Calculated properties

crystal, space group, system, theory, remark, result
clean (111) surface of copper, -, "surface Cu atom (bonded to 9 Cu, and to N of the adsorbate; 0.1 Å above the adsorbate-free surface's top heavy atom; one of 2 alike) beside intact adsorbed benzotriazole, adsorption density 1.14 nm⁻²", r2SCAN ΔSCF on r2SCAN+rVV10 geometries, "its lab check passed, but had no case like this", "Cu 2p3/2 binding energy (referenced to the Fermi level, calibrated to one measured line) 932.64 eV; ΔBE(Cu 2p3/2) vs. the substrate peak -0.16 eV; Cu 2p3/2 CLS in the initial-state approximation, relative to the substrate peak -0.13 eV; Cu 2p3/2 final-state shift vs. the substrate line -0.03 eV"
AlOs, "Pm3̄m, cubic", "one F atom captured by the Os monovacancy, F adjacent to 2 Al, relative to the defect-free crystal and gas-phase F₂, pure Os as reservoir for the removed Os", PBEsol on rescaled r2SCAN geometries, not checked against measurements, dissolution energy neglecting zero-point vibrations -0.48 eV; solution energy including r2SCAN zero-point energy -0.48 eV
amorphous SiO2 with 4.1 OH per nm², -, "MoO2Cl2 adsorbed on a full inhibitor layer of methanesulfonic acid (bound by MeSO3H + OH* → CH3SO3* + H2O; 3.4 per nm²), less one molecule per cell,, 1.45 nm² cell", optB88-vdW//r2SCAN+rVV10, not checked against measurements; one patch of a glass that a learned potential made; the slab has a lower form, molecular adsorption energy (negative if bound) -0.83 eV
Si(111) surface with each topmost Si atom bonded to one H atom, -, "etch step (*Si)3Si(OH) + HF(g) → (*Si)2SiF(OH) + *SiH (HF breaking the Si-Si back bond), supercell cross-section 1.15 nm²", r2SCAN+rVV10, "its k-points omit Γ, so the gap may be too wide", pre-reaction highest occupied energy level of the slab with respect to vacuum -4.98 eV; LUMO level of the slab before the etch step (E_vac = 0) -3.56 eV
amorphous InGaZnO₄ with a low mass density of 5.53 g cm⁻³, -, "O atom (bonded to 1 Ga and 2 Zn at 1.81 to 1.94 Å), quenched structure 8, no defects", r2SCAN with semicore states, such values missed their lab check; a learned potential made the glass, C_Q (e²qQ/h) of ¹⁷O 4.36 MHz
"aqueous conversion of [Bi(OH)2(H2O)4]⁺ (roughly octahedral, singlet) to [Bi(OH)2(H2O)3]⁺ (square pyramidal, singlet)", -, equation balanced using liquid H2O, ωB97M-V/SMD//B3LYP-D4 with no outer waters, not checked against measurements, standard ΔG at 25 °C -12.7 kJ mol⁻¹
gas-phase ion-pair formation e⁻ + FeCpH(CO) → FeH(CO)⁺ + Cp⁻ + e⁻, -, -, B2GP-PLYP-D3(BJ)//ωB97X-D3(BJ), not checked against measurements, thermochemical threshold E_th(0 K) 9.27 eV
[Co(OH)₂(H₂O)₄]⁺ + H⁺ + e⁻ = [Co(OH)(H₂O)₅]⁺ (aqueous), -, -, ωB97M-V/SMD//B3LYP-D4 with 12 explicit outer waters, the method's mean absolute error on like measurements is 0.19 V, standard potential E° vs. SHE 1.81 V
"Cd-doped GaN (P63mc, 2.08% of Ga sites substituted, 9.2×10²⁰ cm⁻³)", -, "non-SOC calculation, ordered array of neutral impurities, host at its undoped r2SCAN lattice constants", LAK on r2SCAN geometries, not checked against measurements, "E_V(doped) − E_V(undoped) with the host cores aligned 0.118 eV; Bloch character retained by the valence band edge 72 %; fraction of the valence band edge state on cadmium 4.5 %; VB edge exchange splitting (minority spin minus majority spin) 0.090 eV; energy shift of the bottom of the conduction band on doping, with the cores of the host atoms lined up 0.031 eV; Bloch spectral weight of the CB edge 99 %"
C₂H₅* dissociation to CH₃CH* + H* at the (321) surface of molybdenum, -, -, rev-vdW-DF2, -, "C-H bond length in the transition state (breaking bond) 1.49 Å; magnitude of the imaginary vibrational wavenumber at the saddle point, slab kept rigid 874 1/cm; net Bader charge of the adsorbate at the transition state -0.80 e; ZPE correction to the forward barrier -0.16 eV"
RhH(PF3)2 adsorbed on Si-terminated MnP-type RhSi(011) (axes b < a < c), -, -, RPBE//rev-vdW-DF2, the same calculation in rev-vdW-DF2 missed its lab check, "reaction energy to form it from solid rhodium and gaseous HF, PH₃ and H₂ -4.26 eV"
"O atom transfer from adsorbed WOI₄ to the Si-terminated (112) surface of tetragonal WSi₂, leaving WI₄*", -, -, harmonic transition-state theory on r2SCAN+rVV10//rev-vdW-DF2, "the same calculation in rev-vdW-DF2 missed its lab check on barriers; the surface itself rearranges; only an estimate, as no saddle converged", "log10(k_1/s⁻¹), forward step, T = 200 °C 4.6; log10(k_1/s⁻¹), forward step, T = 300 °C 6.0; log10(k_1/s⁻¹), forward step, T = 400 °C 7.0; log10 of the site-normalized backward rate constant in s⁻¹ at unit coverages, 300 °C 4.2; log10 γ at 300 °C, γ = reaction probability per gas-surface collision 0.0"